Calculated properties

| Crystal | Space group | Case | Theory | Remark | Result |
|---|---|---|---|---|---|
| clean Ir(111) | - | band of the in-plane vibration of H bonded to three Ir (the lower in wavenumber of 2 such; one mode per cell) at the reacting site before the step F* + H* → HF (earlier: HF dissociates at a bond to H), A_cell = 1.0 nm² | DFT (PBEsol) | not checked against measurements | IR intensity per cell with the field normal to the surface 0.0 km/mol |
| reaction Pt(CH2CHCH2)2* → Pt(CH2CHCH2)* + CH2CHCH2* on Si-terminated PtSi(011) (axes b < a < c) precovered with 5.7 I per nm² | - | lateral cell area: 1.58 nm² | harmonic transition-state theory on optB88-vdW//rev-vdW-DF2 | the same calculation in rev-vdW-DF2 missed its lab check on clean surfaces' barriers; the layer rearranges into a higher form than its reference, and a lower one may exist; may be too fast, as any rise to the separated fragments isn't counted | common logarithm of the reaction probability per surface collision from the gas phase at 300 °C, layer blocking not included -2.0 |
| (110) surface of zinc-blende ZnS with a H2S coverage of one per top Zn, one third of it dissociated into SH and H | - | etch step *Zn + *SH + HF(g) → *Zn-F + H2S(g) (HF turning SH into H2S), A = 1.22 nm² per surface cell | r²SCAN+rVV10 | the reference surface relaxed to a lower form; the saddle covers only a later part of the step | zinc-fluorine distance in the transition-state geometry, for the bond that forms 1.95 Å; sulfur-hydrogen distance in the transition-state geometry, for the bond that forms 1.50 Å; interatomic F-H distance in the activated complex (bond cleaved by the reaction) 1.34 Å; interatomic S-Zn distance in the activated complex (bond cleaved by the reaction) 2.38 Å; lower bound on the magnitude of the transition-state imaginary frequency 67 cm⁻¹ |
| amorphous indium gallium zinc oxide with an atomic ratio of In:Ga:Zn = 3:2:1 | - | In atom (neighbours O at 2.13, 2.17, 2.17 and 2.22 Å; H at 1.79 Å; nearest metal In at 3.25 Å; 1.79 Å from the defect) at an O vacancy holding one H (charge -1; as H on metal; the missing O was bonded to 2 In, 1 Ga and 1 Zn; nearest metals Ga at 2.1 Å, In at 2.1 Å, Zn at 2.5 Å, In at 2.5 Å and In at 3.6 Å) | HSE06 on r²SCAN geometries | such values missed their lab check, which had only other elements; a learned potential made the glass; metals trap two of the electrons, and in HSE06 such forms are almost never as stable as charge +1; includes a lasting rearrangement of the glass | ¹¹⁵In C_Q 386 MHz; ηQ 0.61 |
| wurtzite gallium(III) nitride | #186 | Ga-site Li adjacent to Ga-site Fe, charge -1, spin 3, about Cs symmetry, nucleus: Ga with 4 N at 1.92 to 1.95 Å, 5.23 Å from the atom with the most spin | PBEsol on HSE06 geometries | a state with opposed spins is lower; not HSE06's ground state; not a gapped ground state in this method; the isotropic part lacks core polarization | isotropic hf interaction constant a of ⁶⁹Ga -11.9 MHz; b(⁶⁹Ga) (axial hf term, A∥ = a + 2b) 0.45 MHz |
| an As dangling bond (backed by two Ga and one As) with O in place of the As near the interface of Al2O3 on As-terminated GaAs(001) | - | 1.2 Å into the GaAs from interface 2, the lower As-terminated (001) face of GaAs against Al2O3 | HISS | one site in one model; shallow levels aren't counted; the defect moves or rebonds away from this site; a nearby site is lower; a lower state of another sort isn't counted; includes a wider rearrangement of the stack | stable charge state q at EF = EV (GaAs) 1 e; q (EF at GaAs CBM) -2 e |
| 4H-carborundum | - | H at an interstitial site adjacent to Si-site Mg, at the k site of the Si sublattice, magnetization 2 μB (charge state +1) and 1 μB (charge state 0), metastable geometry in charge state +1 | HISS | - | generalized coordinate change ΔQ, charge states +1/0 0.96 amu^½ Å; largest shift in atomic position between the relaxed +1 and 0 charge states 0.12 Å |
| zircon-type hafnium orthosilicate | - | Hf-site Ni, charge -1, spin 3/2, about Cs symmetry, nucleus: Hf with 8 O at 2.10 to 2.29 Å, 3.5 Å from the atom with the most spin, mean of 2 alike | HSE06 hybrid DFT | hardly checked against measurements for such a metal; the isotropic part lacks core polarization | isotropic hyperfine coupling constant of ¹⁷⁷Hf -2.60 MHz; axial part (A∥ − A_iso)/2 of the ¹⁷⁷Hf hyperfine tensor 0.15 MHz |
| C diffusion along the Σ17 (410)[001] symmetric tilt grain boundary in fcc Ag | - | - | DFT (PBEsol) | the same calculation in r2SCAN missed its lab check | Q along [001] (formation + migration) 0.37 eV; Q along [1-40] (formation + migration) 1.04 eV; activation energy difference relative to bulk diffusion, along the easiest direction -0.57 eV; Qgb − Qv + E_seg (minimum over directions, E_seg < 0 for segregation) -1.26 eV |
| near-interface Si vacancy, SiO2 on the polar faces of 4H SiC, model no. 4 | - | 1.3 Å into the 4H-SiC from interface 2, the C face, (000-1), of 4H-SiC against SiO2, at a site bonded to 4 C, Fermi level at the VBM of 4H-SiC, against Si | r2SCAN meta-GGA | one site in one model; the defect moves or rebonds away from this site; includes a wider rearrangement of the stack; not checked against measurements | ΔHf (q = +2) 0.91 eV |
| C2H3N3 binding to [Cd(C2H3N3)(H2O)5]²⁺ in water (giving [Cd(C2H3N3)2(H2O)4]²⁺ + H2O) | - | ligand, in any protonation state: 1,2,4-triazole | PBE0-D3(BJ)/SMD//B3LYP-D4 with no outer waters | the same calculation in ωB97M-V/SMD missed its lab check; the method's mean absolute error on like measurements is 10.0 log units | log10 of the complex formation constant at 25 °C 0.6 |
| aluminium | #225 | randomly distributed substitutional Zr on Al sites, c = 2.9/100 per lattice site | DFT (PBEsol) | - | theoretical density 2.92 g cm⁻³; volume dilatation referred to a perfect lattice of as many sites (uncertain by no less than 0.5 percentage points) 1.1 % |
| reaction AlCl3* → AlCl2* + Cl* on Al-terminated γ-TiAl(110) precovered with 4.4 N(CH3)2 per nm² | - | lateral cell area: 1.37 nm² | harmonic transition-state theory on RPBE//rev-vdW-DF2 | the surface itself rearranges; the layer rearranges into a higher form than its reference, and a lower one may exist; the saddle has no imaginary mode on a rigid slab; may be too fast, as any rise to the separated fragments isn't counted; the reactant is unbound in this method, so this means little | log10 of the forward rate coefficient in s⁻¹ at 200 °C 5.8; log10 of the forward rate coefficient in s⁻¹ at 300 °C 6.9; log10 of the forward rate coefficient in s⁻¹ at 400 °C 7.7 |
| the reaction SiHCl3* → SiCl3* + H* on Co/Si-terminated CoSi(100) precovered with 4.3 PF3 per nm² | - | 1.17 nm² cell | rev-vdW-DF2 | this method missed its lab check on clean surfaces' barriers; it binds differently on the clean surface; the clean surface's value is doubtful | transition-state energy relative to that on the clean surface, both referenced to the gas phase 0.70 eV |
| inward diffusive transport of hydrogen at the stepped (10-15)-oriented Ru surface | - | at 9.9 H nm⁻² (10 in the cell), for the most weakly bound adatom with the others left on the surface: lowest-energy surface site → lowest-energy site down to 2.15 Å, tunneling ignored | BEEF-vdW + harmonic transition-state theory on rescaled rev-vdW-DF2 geometries and vibrations | not checked against measurements | base-10 logarithm of the rate constant in s⁻¹ at 200 °C 0.9; base-10 logarithm of the rate constant in s⁻¹ at 300 °C 3.0; base-10 logarithm of the rate constant in s⁻¹ at 400 °C 4.5 |
| the aqueous cleavage of the Ge-O bond of Ge(SiH3)3-OH (a cluster model of SiGe) by H2O2 (keeping its O-O bond) | - | 3 further explicit waters, etchant at 1 mol/L, direct path with no adduct | ωB97M-V/SMD//B3LYP-D4 | this method missed its lab check | reactant complex (RC) electronic energy relative to infinitely separated reactants -34.0 kJ mol⁻¹; electronic energy of the transition state relative to the separated reactants (Ge-O forms, Ge-O breaks and 4 H transfers) 44.6 kJ/mol; electronic energy ΔE of the product complex referenced to the free reactants -36.1 kJ mol⁻¹ |
| diamond cubic elemental silicon | - | C substitutional adjacent to a Bi substitutional, net spin moment: 0 μB for charge +1, 1 μB for charge 0 | DD-r²SCAN + one-dimensional multiphonon theory with HSE06 coupling | from an extrapolated curve; such values missed their lab check badly, and real capture can be far faster | electron-capture cross section of the +1 charge state at 300 K, direct multiphonon process 1.3e-14 cm² |
| pseudomorphic Si0.5Ge0.5 on Si(001) | - | Ge atom (bonded to 2 Si at 2.38 Å and 2 Ge at 2.42 to 2.44 Å; 4.4 Å from the defect's centre; 0.7 Å into the Si0.5Ge0.5 from the interface) at interstitial H (charge -1; 0.5 Å into the Si from the interface) in a stack | r²SCAN ΔSCF on HSE06 geometries | atoms' shifts narrowly missed their lab check; one small model of the interface | Ge 2p XPS peak shift towards higher binding energy from the mean peak position inside defect-free Si0.5Ge0.5 -0.20 eV |
| InGaZnO4 with an amorphous structure | - | O atom (bonded to 3 In and 1 Zn; 2.78 Å from the defect) at an O vacancy with one H 3.4 Å away (charge -1; as H on metal; the missing O was bonded to 3 In and 1 Ga; the metals nearest to the vacant site are Ga at 1.5 Å, Zn at 1.9 Å, Ga at 2.2 Å, Zn at 3.2 Å and Ga at 3.3 Å) | HSE06 on r²SCAN geometries | such values missed their lab check; a learned potential made the glass; metals trap two of the electrons, and in HSE06 such forms are almost never as stable as charge +1 | oxygen-17 quadrupolar coupling C_Q 1.65 MHz |
| Zn solute at the fcc Rh Σ5 (001) twist boundary | - | boundary loaded with 1.38 solute atoms per nm² | RPBE | the same calculation in r2SCAN missed its lab check | solute segregation energy from its most stable site in bulk Rh to the most favourable segregation site (negative for exothermic segregation) -0.21 eV |
| cubic yttrium(III) oxide | - | Y-site Si adjacent to Y-site Al, charge 0, spin 1/2, on the Y site with 6 O at a mean 2.28 Å and the Y site with 6 O at a mean 2.28 Å, about C1 symmetry, nucleus: Al with 5 O at 1.84 to 2.08 Å, part of the defect, 5.55 Å from the atom with the most spin | DD-PBE0 on HSE06 geometries | this charge is never the stable one; the sign means little, as η is near 1 | aluminum-27 nuclear quadrupole coupling eQV_zz/h -8.96 MHz |
| CH2CH(CH2)NH2 adsorbed on Al-terminated NiAl(100) | - | - | rev-vdW-DF2 | this method missed its lab check | formation energy taking CH4(g), NH3(g) and H2(g) as reference states 0.46 eV |
| thermal ALD of TiSi2 on Si/Ti-terminated C54-TiSi2(131) (axes a < b < c) from Ti(N(CH3)2)2Cl2, then Si3H8 | - | doses: 10 Pa for 2 s then 100 Pa for 10 s, with 5 s purges | a mean-field microkinetic model on r²SCAN+rVV10//rev-vdW-DF2 (worse than guessing on published processes) | this model missed its lab check; growth from the precursor alone may be false; the model has no sink for the precursor's carbon, so any that stays limits growth; saturation is unsure, as dense layers rebuild the surface; no growth of TiSi2, with solid C favoured; that may be false, as this functional puts deposition too far uphill | net growth per cycle of silicon at a deposition temperature of 300 °C 0.0095 atoms/nm²; net growth per cycle of titanium at a deposition temperature of 300 °C 0.00 atoms/nm² |
| hexagonal La2O3 | P-3m1 | F on O's site next to Si on La's site, charge +2, at a 6-fold site of O, Cs symmetry, local vibrational mode: the highest of 4 | r2SCAN meta-GGA | - | fractional contribution of the defect's silicon atom to the kinetic energy of the mode 0.47; KE(O)/KE(mode) for O at 1.65 Å from defect Si (higher ratio of 2 such atoms) 0.33; fraction of the mode's kinetic energy on an O atom 1.65 Å from the defect's Si (smaller fraction of 2 such atoms) 0.16; tilt of the defect Si atom's oscillation direction away from the c-axis 88 deg |